Relaxed structures from a DFT study of interstitial H near the interface of SiO2 on Si(001) (model 2)

They can include metastable forms and reference structures, such as a clean host or a free molecule. Learned potentials proposed many of the starting structures, and made any amorphous part.

A periodic cell (H7O84Si167, charge +1), relaxed in r2SCAN:
258
Lattice="12.1738 0 0 0 12.1738 0 0.0833 -0.0539 29.9199" pbc="T T T"
H 12.114 8.167 0.045
Si 9.057 6.961 0.233
Si 7.018 10.755 0.54
Si 4.094 5.257 0.679
O 7.841 7.946 0.681
Si 0.934 0.413 0.822
O 8.591 5.586 0.949
H 3.527 1.236 1.131
Si 10.053 3.014 1.093
O 3.867 6.811 1.064
Si 11.162 7.759 1.094
O 2.045 11.429 1.15
Si 4.911 1.768 1.225
Si 0.016 4.102 1.214
Si 10.906 11.648 1.255
O 2.988 9.108 1.892
Si 7.309 8.858 1.954
Si 6.147 0.062 2.215
Si 8.73 4.593 2.243
Si 1.132 2.343 2.295
Si 4.733 3.766 2.376
Si 3.541 7.659 2.421
Si 9.921 1.154 2.483
Si 12.055 6.071 2.462
Si 10.996 9.662 2.464
Si 2.515 10.572 2.46
Si 6.736 4.276 3.541
Si 5.588 8.007 3.515
Si 7.931 0.666 3.638
Si 9.036 9.197 3.624
Si 4.356 11.502 3.618
Si 2.955 3.007 3.682
Si 1.796 6.679 3.704
Si 10.277 5.462 3.825
Si 0.637 10.228 3.83
Si 11.649 1.818 3.874
Si 6.133 6.131 4.901
Si 3.68 1.168 4.977
Si 7.311 2.481 4.993
Si 9.643 7.355 5.045
Si 4.942 9.72 5.021
Si 8.497 11 5.021
Si 2.395 4.842 5.051
Si 0.053 12.113 5.128
Si 10.978 3.66 5.16
Si 1.225 8.434 5.168
Si 4.294 5.481 6.308
Si 1.899 0.565 6.418
Si 5.491 1.832 6.352
Si 9.118 3.038 6.425
Si 7.862 6.707 6.406
Si 11.506 7.892 6.432
Si 3.108 9.095 6.404
Si 6.709 10.364 6.408
Si 10.342 11.545 6.404
Si 0.623 4.275 6.487
Si 6.101 0.016 7.741
Si 4.889 3.662 7.716
Si 3.686 7.272 7.745
Si 9.748 1.199 7.761
Si 1.26 2.402 7.769
Si 8.51 4.877 7.764
Si 12.151 6.095 7.817
Si 7.287 8.535 7.769
Si 10.947 9.734 7.78
Si 2.491 10.922 7.773
Si 7.931 0.588 9.108
Si 11.597 1.779 9.116
Si 3.075 3.04 9.115
Si 6.698 4.252 9.122
Si 1.84 6.719 9.123
Si 5.472 7.915 9.129
Si 9.119 9.124 9.123
Si 0.634 10.333 9.113
Si 4.297 11.575 9.122
Si 10.33 5.463 9.153
Si 3.672 1.208 10.494
Si 7.3 2.392 10.462
Si 10.961 3.6 10.46
Si 2.45 4.877 10.455
Si 6.113 6.1 10.475
Si 9.742 7.321 10.486
Si 1.24 8.54 10.512
Si 4.877 9.755 10.485
Si 8.54 10.952 10.487
Si 0.039 12.135 10.506
Si 9.135 2.959 11.804
Si 0.615 4.249 11.792
Si 4.282 5.489 11.809
Si 7.93 6.732 11.846
Si 6.707 10.361 11.826
Si 1.865 0.571 11.885
Si 5.495 1.793 11.859
Si 11.558 7.939 11.854
Si 3.058 9.196 11.874
Si 10.387 11.498 11.862
Si 8.531 4.825 13.081
Si 12.145 6.071 13.13
Si 3.708 7.342 13.139
Si 9.737 1.131 13.192
Si 1.258 2.447 13.157
Si 4.905 3.66 13.161
Si 7.372 8.604 13.209
Si 6.031 12.114 13.241
Si 10.998 9.721 13.324
Si 2.447 10.957 13.365
Si 1.822 6.745 14.375
Si 7.895 0.463 14.54
Si 11.6 1.793 14.471
Si 3.099 3.043 14.511
Si 6.75 4.285 14.489
Si 10.292 5.435 14.469
Si 5.543 7.972 14.501
Si 9.155 9.154 14.702
Si 0.613 10.342 14.773
Si 4.288 11.518 14.769
Si 7.385 2.4 15.729
Si 2.569 4.994 15.687
Si 11.018 3.629 15.805
Si 6.384 6.213 15.793
Si 9.429 7.11 15.88
Si 12.164 0.139 16.029
Si 3.688 1.307 15.999
Si 1.182 8.344 15.976
Si 4.878 9.574 16.116
Si 8.488 10.967 16.147
O 7.895 6.635 16.447
Si 9.334 2.515 17.025
Si 0.67 4.49 16.993
Si 4.268 6.042 17.002
Si 11.519 7.282 17.139
Si 5.633 1.998 17.197
Si 10.102 0.23 17.257
Si 3.235 8.224 17.288
Si 1.805 0.889 17.368
O 12.152 5.848 17.634
Si 6.756 9.968 17.551
O 5.623 3.411 18.07
H 2.179 11.921 18.238
O 6.097 0.89 18.288
H 7.699 3.578 18.42
Si 1.598 2.998 18.518
O 11.364 8.089 18.534
O 8.639 3.366 18.617
Si 4.434 4.403 18.64
O 3.134 3.459 18.852
O 3.018 8.521 18.892
Si 6.043 11.627 19.03
O 9.891 10.152 19.162
Si 7.311 8.4 19.349
O 8.859 7.828 19.419
Si 10.491 11.632 19.421
O 6.279 7.132 19.484
Si 10.262 8.638 19.552
O 4.543 11.424 19.619
O 12.07 11.639 19.834
O 0.814 3.103 19.937
O 4.939 4.94 20.08
Si 8.878 3.181 20.327
O 7.085 11.7 20.277
O 10.443 2.896 20.413
Si 2.954 8.335 20.502
Si 5.407 6.382 20.647
H 7.102 9.204 20.575
O 9.677 0.029 20.705
O 7.96 1.946 20.734
O 2.322 0.044 20.794
O 1.459 7.91 20.948
O 4.092 7.27 20.989
O 10.993 8.685 20.981
Si 3.659 11.297 20.968
Si 8.151 0.376 21.125
Si 11.93 2.793 21.097
O 8.332 4.482 21.088
O 3.258 9.755 21.194
Si 0.744 12.104 21.153
O 0.1 1.326 21.662
Si 12.213 7.92 21.73
O 11.706 6.389 21.805
O 6.356 6.028 21.921
O 4.554 11.747 22.223
O 11.974 3.827 22.309
O 0.642 11.015 22.311
Si 7.343 4.821 22.377
H 7.96 0.169 22.558
O 6.562 3.459 22.772
Si 11.934 5.297 22.962
O 0.142 8.644 23.182
Si 12.22 10.22 23.573
O 8.229 5.263 23.651
O 1.148 5.677 23.667
Si 4.596 0.021 23.774
O 4.973 1.586 23.755
O 10.7 10.74 23.786
Si 6.108 2.658 24.117
O 10.786 5.408 24.075
O 3.137 11.929 24.418
O 5.708 11.398 24.615
O 9.565 3.204 24.717
Si 9.423 4.822 24.67
O 7.35 1.875 24.814
O 8.199 10.657 24.781
O 6.327 8.877 24.949
O 0.959 10.512 24.881
O 3.221 5.207 25.013
O 5.59 6.35 24.956
Si 9.723 11.108 25.027
O 5.483 3.745 25.118
O 9.676 0.556 25.2
Si 1.631 5.37 25.17
Si 8.853 1.935 25.433
Si 6.719 10.392 25.353
Si 4.724 5.1 25.518
Si 2.389 10.989 25.495
O 0.95 3.954 25.608
Si 6.04 7.601 25.881
O 3.317 9.717 25.865
O 9.203 5.446 26.138
O 1.239 6.611 26.141
O 10.306 10.203 26.226
O 2.914 2.461 26.517
O 7.368 7.24 26.726
O 0.448 1.539 26.821
Si 1.376 2.891 26.765
O 4.847 7.911 26.923
O 2.16 11.756 26.894
O 8.789 2.242 27.013
O 6.649 10.541 26.981
O 4.708 5.172 27.132
H 3.615 2.592 27.165
Si 8.255 6.027 27.313
Si 3.716 8.996 27.272
Si 1.069 7.416 27.546
O 11.994 8.488 27.471
Si 11.122 9.869 27.571
Si 0.904 0.22 27.682
O 7.282 4.811 27.78
O 2.402 8.283 27.884
O 12.018 11.19 27.864
O 5.404 2.916 28.082
O 1.165 3.669 28.149
Si 5.746 4.508 28.165
O 5.475 0.293 28.268
O 4.394 10.048 28.316
Si 5.808 10.866 28.361
O 9.284 0.155 28.487
Si 8.873 1.724 28.528
O 9.13 6.605 28.547
O 0.905 6.261 28.688
O 9.995 9.786 28.758
Si 5.848 1.673 29.04
O 1.275 0.743 29.171
O 7.445 1.817 29.27
Si 1.303 4.785 29.288
O 9.864 2.652 29.403
O 5.478 5.123 29.624
Si 9.386 11.097 29.578
O 2.867 4.739 29.765

A periodic cell (H7O84Si167, charge +1), relaxed in r2SCAN:
258
Lattice="12.1738 0 0 0 12.1738 0 0.0833 -0.0539 29.9199" pbc="T T T"
H 12.125 8.179 0.051
Si 9.063 6.962 0.222
Si 7.016 10.754 0.538
Si 4.105 5.256 0.688
O 7.849 7.947 0.675
Si 0.938 0.41 0.819
O 8.601 5.588 0.941
H 3.525 1.235 1.143
Si 10.055 3.012 1.082
O 3.875 6.812 1.065
Si 11.167 7.76 1.09
O 2.049 11.427 1.148
Si 4.91 1.766 1.23
Si 0.02 4.097 1.216
Si 10.909 11.647 1.252
Si 7.314 8.857 1.948
O 2.993 9.108 1.891
Si 6.15 0.061 2.214
Si 8.736 4.593 2.234
Si 1.136 2.339 2.294
Si 4.737 3.764 2.383
Si 3.547 7.659 2.42
Si 9.925 1.155 2.476
Si 12.058 6.071 2.459
Si 11 9.661 2.461
Si 2.519 10.571 2.459
Si 6.744 4.279 3.536
Si 5.594 8.009 3.511
Si 7.936 0.667 3.632
Si 9.039 9.197 3.619
Si 4.36 11.503 3.616
Si 2.957 3.008 3.682
Si 1.799 6.68 3.701
Si 10.28 5.463 3.82
Si 0.64 10.228 3.826
Si 11.65 1.817 3.869
Si 6.141 6.134 4.895
Si 3.686 1.17 4.972
Si 7.32 2.484 4.986
Si 2.4 4.845 5.048
Si 9.649 7.358 5.04
Si 4.948 9.723 5.017
Si 8.502 11.002 5.015
Si 0.056 12.114 5.124
Si 10.983 3.662 5.154
Si 1.23 8.436 5.164
Si 5.499 1.836 6.341
Si 4.302 5.486 6.3
Si 1.904 0.571 6.41
Si 9.124 3.04 6.42
Si 7.869 6.711 6.402
Si 11.51 7.895 6.429
Si 3.112 9.101 6.398
Si 6.716 10.367 6.402
Si 10.346 11.548 6.399
Si 0.628 4.278 6.482
Si 6.112 0.023 7.73
Si 4.898 3.666 7.704
Si 3.694 7.278 7.736
Si 9.755 1.202 7.756
Si 1.266 2.406 7.764
Si 8.518 4.88 7.758
Si 12.157 6.097 7.812
Si 7.295 8.54 7.765
Si 10.952 9.739 7.777
Si 2.498 10.932 7.765
Si 7.938 0.591 9.102
Si 11.602 1.787 9.11
Si 3.088 3.045 9.102
Si 6.704 4.255 9.112
Si 10.336 5.468 9.149
Si 1.85 6.724 9.11
Si 5.479 7.923 9.123
Si 9.125 9.129 9.122
Si 0.639 10.35 9.103
Si 4.309 11.585 9.109
Si 2.465 4.881 10.44
Si 3.687 1.215 10.484
Si 7.309 2.397 10.453
Si 10.967 3.606 10.458
Si 6.116 6.102 10.461
Si 9.749 7.324 10.482
Si 1.252 8.554 10.485
Si 4.889 9.77 10.474
Si 8.546 10.958 10.486
Si 0.042 12.149 10.506
Si 9.136 2.965 11.801
Si 0.631 4.259 11.774
Si 4.291 5.493 11.803
Si 7.928 6.729 11.834
Si 11.578 7.961 11.828
Si 3.067 9.206 11.848
Si 6.715 10.368 11.83
Si 1.88 0.586 11.871
Si 5.508 1.799 11.854
Si 10.386 11.516 11.865
Si 1.28 2.463 13.143
Si 8.54 4.831 13.077
Si 12.183 6.101 13.091
Si 3.723 7.359 13.115
Si 9.732 1.149 13.205
Si 4.924 3.663 13.161
Si 7.371 8.593 13.2
Si 6.034 12.124 13.247
Si 11.006 9.731 13.309
Si 2.451 10.962 13.338
Si 11.617 1.815 14.45
Si 10.327 5.474 14.408
Si 1.849 6.767 14.36
Si 3.116 3.053 14.513
Si 6.76 4.312 14.501
Si 5.544 7.963 14.5
Si 7.894 0.466 14.574
Si 9.164 9.135 14.672
Si 0.622 10.353 14.755
Si 4.278 11.508 14.755
Si 11.195 3.733 15.697
Si 2.679 5.045 15.669
Si 7.243 2.392 15.752
Si 6.401 6.226 15.826
Si 9.457 7.11 15.864
Si 12.16 0.157 16.003
Si 3.629 1.271 15.984
Si 1.194 8.364 15.964
Si 4.868 9.566 16.104
Si 8.463 10.902 16.133
O 7.924 6.653 16.431
Si 0.786 4.575 16.927
O 10.164 3.449 17.014
Si 9.095 2.251 17.135
Si 4.308 6.063 17.057
Si 11.536 7.303 17.122
Si 10.1 0.084 17.241
Si 5.514 1.952 17.22
Si 3.234 8.233 17.291
Si 1.765 0.914 17.372
Si 6.737 9.928 17.55
O 12.209 5.887 17.606
O 5.391 3.33 18.081
O 6.093 0.852 18.266
H 2.133 11.95 18.251
Si 1.51 3.033 18.502
O 11.346 8.114 18.512
Si 4.335 4.4 18.702
H 8.54 3.012 18.944
O 3.004 8.554 18.889
O 2.973 3.57 19.008
Si 6.032 11.596 19.022
O 9.817 10.106 19.238
Si 7.304 8.357 19.344
O 8.841 7.757 19.382
Si 10.472 11.571 19.434
O 6.241 7.123 19.497
Si 10.228 8.585 19.555
O 4.531 11.408 19.613
O 0.552 3.039 19.806
O 12.046 11.575 19.854
O 4.924 4.922 20.115
O 7.082 11.661 20.256
Si 8.737 3.074 20.483
Si 2.932 8.343 20.496
H 7.14 9.176 20.567
O 9.652 0.06 20.66
O 10.307 2.866 20.684
Si 5.371 6.376 20.665
O 2.306 0.014 20.784
O 1.43 7.936 20.929
O 4.043 7.253 20.976
O 10.948 8.609 20.987
Si 3.653 11.287 20.968
O 7.863 1.86 21.062
Si 11.864 2.754 21.127
O 8.191 4.444 21.121
Si 8.131 0.263 21.192
O 3.267 9.744 21.211
Si 0.732 12.067 21.159
O 0.105 1.293 21.663
Si 12.195 7.886 21.727
O 11.74 6.34 21.789
O 6.301 6.07 21.962
O 4.548 11.764 22.215
O 12.114 3.796 22.311
O 0.639 10.983 22.323
Si 7.254 4.836 22.42
H 7.997 12.005 22.579
O 6.423 3.516 22.842
Si 11.96 5.26 22.957
O 0.11 8.612 23.179
Si 12.203 10.187 23.577
O 8.185 5.254 23.674
O 1.135 5.697 23.705
Si 4.574 0.004 23.777
O 4.918 1.574 23.804
O 10.687 10.721 23.789
O 10.763 5.35 24.019
Si 6.046 2.654 24.165
O 3.115 11.876 24.403
O 5.699 11.38 24.602
O 9.535 3.182 24.714
Si 9.403 4.801 24.655
O 7.316 1.863 24.803
O 8.189 10.615 24.791
O 6.296 8.858 24.949
O 0.941 10.464 24.89
O 5.575 6.32 24.987
Si 9.706 11.087 25.03
O 3.202 5.192 25.058
O 9.639 0.536 25.195
O 5.442 3.704 25.219
Si 1.614 5.369 25.201
Si 8.818 1.917 25.427
Si 6.7 10.37 25.35
Si 2.37 10.953 25.495
O 0.926 3.953 25.63
Si 4.702 5.084 25.569
Si 6.031 7.583 25.891
O 3.304 9.691 25.882
O 9.215 5.437 26.127
O 1.228 6.611 26.172
O 10.303 10.195 26.233
O 2.894 2.433 26.522
O 7.376 7.236 26.715
O 0.43 1.534 26.832
Si 1.363 2.883 26.776
O 4.852 7.905 26.948
O 2.14 11.742 26.882
O 8.756 2.224 27.008
O 6.629 10.531 26.978
H 3.607 2.602 27.149
O 4.691 5.184 27.182
Si 8.264 6.022 27.3
Si 3.714 8.984 27.292
O 11.993 8.486 27.492
Si 1.065 7.414 27.574
Si 11.116 9.865 27.58
Si 0.896 0.213 27.682
O 7.284 4.814 27.775
O 2.403 8.274 27.914
O 12.008 11.187 27.877
O 5.41 2.919 28.096
O 1.177 3.662 28.162
Si 5.753 4.509 28.184
O 5.475 0.292 28.27
O 4.385 10.049 28.328
Si 5.801 10.864 28.361
O 9.282 0.151 28.486
Si 8.865 1.717 28.526
O 9.136 6.603 28.537
O 0.904 6.256 28.713
O 9.986 9.78 28.765
Si 5.847 1.67 29.047
O 1.282 0.735 29.169
O 7.445 1.807 29.285
Si 1.314 4.778 29.3
O 9.862 2.651 29.392
Si 9.382 11.095 29.581
O 5.502 5.116 29.651
O 2.88 4.736 29.772

A periodic cell (H7O84Si167, charge +1), relaxed in r2SCAN:
258
Lattice="12.1738 0 0 0 12.1738 0 0.0833 -0.0539 29.9199" pbc="T T T"
H 12.117 8.18 0.054
Si 9.062 6.963 0.231
Si 7.023 10.759 0.544
Si 4.097 5.258 0.678
O 7.845 7.948 0.677
Si 0.935 0.417 0.821
O 8.594 5.589 0.948
H 3.527 1.24 1.128
Si 10.057 3.018 1.097
O 3.862 6.811 1.064
Si 11.163 7.764 1.098
O 2.045 11.432 1.148
Si 4.912 1.771 1.226
Si 0.02 4.106 1.22
Si 10.908 11.653 1.26
O 2.986 9.11 1.892
Si 7.311 8.858 1.951
Si 6.148 0.065 2.217
Si 8.732 4.597 2.244
Si 1.133 2.345 2.298
Si 4.734 3.768 2.377
Si 3.539 7.66 2.42
Si 9.921 1.158 2.486
Si 12.055 6.075 2.467
Si 10.995 9.665 2.468
Si 2.514 10.575 2.459
Si 6.736 4.279 3.542
Si 5.587 8.009 3.513
Si 7.931 0.669 3.64
Si 9.034 9.198 3.625
Si 4.355 11.505 3.619
Si 2.956 3.011 3.684
Si 1.796 6.683 3.708
Si 10.275 5.465 3.827
Si 0.637 10.231 3.832
Si 11.649 1.82 3.877
Si 6.13 6.134 4.901
Si 3.679 1.171 4.979
Si 7.309 2.484 4.995
Si 9.64 7.358 5.047
Si 4.94 9.722 5.02
Si 8.494 11.002 5.022
Si 2.393 4.845 5.054
Si 0.051 12.115 5.131
Si 10.976 3.662 5.162
Si 1.223 8.437 5.17
Si 4.293 5.485 6.31
Si 1.898 0.569 6.42
Si 5.489 1.835 6.353
Si 9.115 3.04 6.427
Si 7.859 6.71 6.407
Si 11.503 7.894 6.434
Si 3.105 9.099 6.405
Si 6.707 10.366 6.407
Si 10.339 11.547 6.406
Si 0.621 4.277 6.489
Si 6.099 0.017 7.742
Si 4.886 3.665 7.718
Si 3.683 7.276 7.747
Si 9.743 1.2 7.763
Si 1.256 2.404 7.772
Si 8.505 4.879 7.765
Si 12.147 6.097 7.819
Si 7.283 8.537 7.77
Si 10.943 9.735 7.783
Si 2.488 10.925 7.775
Si 7.926 0.589 9.111
Si 11.591 1.781 9.118
Si 3.072 3.043 9.117
Si 6.693 4.255 9.125
Si 1.836 6.721 9.124
Si 5.468 7.921 9.133
Si 9.114 9.126 9.124
Si 0.629 10.336 9.115
Si 4.296 11.576 9.123
Si 10.325 5.466 9.155
Si 3.671 1.208 10.493
Si 7.294 2.395 10.464
Si 10.954 3.603 10.461
Si 2.447 4.879 10.456
Si 6.106 6.104 10.476
Si 9.735 7.324 10.488
Si 1.235 8.542 10.511
Si 4.873 9.759 10.491
Si 8.533 10.951 10.489
Si 0.031 12.136 10.51
Si 9.127 2.963 11.807
Si 0.609 4.252 11.789
Si 4.278 5.49 11.812
Si 7.921 6.736 11.849
Si 6.702 10.368 11.836
Si 1.865 0.568 11.879
Si 5.489 1.796 11.864
Si 11.552 7.945 11.853
Si 3.053 9.193 11.876
Si 10.375 11.499 11.867
Si 1.26 2.446 13.144
Si 8.516 4.828 13.083
Si 12.141 6.077 13.124
Si 3.704 7.34 13.145
Si 9.725 1.134 13.197
Si 4.898 3.661 13.167
Si 7.362 8.606 13.217
Si 10.986 9.721 13.33
Si 6.03 12.123 13.253
Si 2.438 10.953 13.361
Si 1.815 6.744 14.378
Si 11.606 1.786 14.451
Si 3.088 3.045 14.511
Si 6.741 4.285 14.5
Si 10.283 5.446 14.455
Si 5.537 7.969 14.514
Si 7.886 0.489 14.566
Si 9.141 9.159 14.713
Si 0.604 10.345 14.774
Si 4.277 11.512 14.763
Si 2.554 4.993 15.697
Si 7.372 2.423 15.778
Si 11.024 3.63 15.759
Si 6.368 6.205 15.811
Si 9.417 7.108 15.884
Si 12.159 0.145 16.03
Si 3.676 1.298 15.981
Si 1.174 8.347 15.975
Si 4.866 9.575 16.121
Si 8.478 10.979 16.16
O 7.895 6.595 16.474
Si 9.364 2.538 17.006
Si 0.643 4.493 16.989
Si 4.243 6.046 17.021
Si 11.507 7.291 17.134
Si 5.591 1.996 17.205
Si 10.104 0.241 17.272
Si 3.22 8.23 17.296
Si 1.803 0.9 17.361
O 12.121 5.85 17.634
Si 6.746 9.962 17.557
O 5.467 3.384 18.063
H 2.167 11.938 18.245
O 6.042 0.865 18.272
H 8.412 4.341 18.338
Si 1.534 2.993 18.522
O 11.355 8.117 18.519
O 8.927 3.561 18.605
Si 4.354 4.408 18.669
O 3.016 3.537 18.949
O 3.002 8.53 18.901
Si 6.01 11.614 19.028
O 9.877 10.165 19.196
O 8.857 7.824 19.404
Si 7.307 8.395 19.355
Si 10.468 11.65 19.446
O 6.285 7.12 19.508
Si 10.255 8.645 19.553
O 4.514 11.39 19.618
O 0.671 2.998 19.893
O 12.042 11.669 19.871
O 4.919 4.937 20.091
Si 8.884 3.23 20.308
O 7.042 11.707 20.284
O 7.911 1.981 20.467
Si 2.94 8.333 20.509
H 7.114 9.204 20.58
O 9.628 0.059 20.707
O 10.387 2.862 20.66
Si 5.391 6.374 20.66
O 2.312 0.034 20.804
O 4.08 7.27 20.991
O 1.447 7.903 20.953
O 10.982 8.662 20.983
Si 3.645 11.284 20.977
Si 8.098 0.466 21.051
O 8.291 4.515 21.056
Si 11.926 2.754 21.179
O 3.243 9.745 21.217
Si 0.741 12.091 21.187
Si 12.201 7.902 21.736
O 0.123 1.299 21.758
O 11.707 6.365 21.804
O 6.32 6.013 21.947
O 4.549 11.745 22.223
O 12.117 3.824 22.343
O 0.651 10.965 22.31
Si 7.331 4.817 22.375
H 7.892 0.418 22.497
O 6.599 3.422 22.763
Si 11.967 5.295 22.975
O 0.118 8.617 23.194
O 8.231 5.258 23.639
Si 12.219 10.195 23.581
O 1.151 5.741 23.697
Si 4.592 0.017 23.774
O 4.97 1.583 23.757
O 10.707 10.738 23.791
Si 6.114 2.645 24.116
O 10.792 5.373 24.061
O 3.133 11.922 24.417
O 5.705 11.398 24.615
O 9.55 3.194 24.714
Si 9.422 4.812 24.661
O 7.341 1.859 24.835
O 8.2 10.663 24.77
O 0.963 10.489 24.885
O 3.233 5.218 25.011
O 5.603 6.358 24.961
O 6.331 8.882 24.955
Si 9.724 11.105 25.029
O 5.494 3.755 25.094
O 9.679 0.552 25.212
Si 1.648 5.394 25.186
Si 8.85 1.927 25.442
Si 6.723 10.398 25.352
Si 4.737 5.106 25.512
Si 2.388 10.982 25.498
O 0.964 3.973 25.608
Si 6.048 7.607 25.889
O 3.322 9.717 25.876
O 9.204 5.449 26.125
O 1.266 6.623 26.174
O 10.3 10.193 26.228
O 2.919 2.476 26.532
O 7.377 7.247 26.732
O 0.452 1.554 26.819
Si 1.379 2.908 26.767
O 4.854 7.914 26.932
O 2.155 11.761 26.89
O 8.793 2.245 27.02
O 6.662 10.549 26.98
O 4.72 5.17 27.126
H 3.617 2.612 27.181
Si 8.266 6.03 27.309
Si 3.727 9.003 27.284
O 12.007 8.502 27.484
Si 1.082 7.431 27.572
Si 11.123 9.877 27.574
Si 0.902 0.232 27.677
O 7.292 4.815 27.781
O 2.415 8.299 27.912
O 12.009 11.207 27.854
O 5.414 2.921 28.084
O 1.153 3.688 28.148
Si 5.755 4.513 28.165
O 5.491 0.3 28.269
O 4.408 10.058 28.32
Si 5.823 10.874 28.362
O 9.283 0.159 28.493
Si 8.878 1.728 28.535
O 9.143 6.603 28.545
O 0.913 6.277 28.714
O 10 9.791 28.764
Si 5.857 1.68 29.044
O 1.273 0.748 29.17
O 7.452 1.828 29.282
Si 1.306 4.792 29.296
O 9.874 2.655 29.407
O 5.482 5.13 29.623
Si 9.389 11.101 29.584
O 2.873 4.733 29.762
